Computed values

Q: What does HSE06 hybrid DFT give for TaMoPd10 in C2/m?
A: The calculated band gap Eg is 0.00 eV.